With r2SCAN+rVV10, we obtain for NiVSe4 in Cm a stiffness coefficient c46 of -9.0 GPa.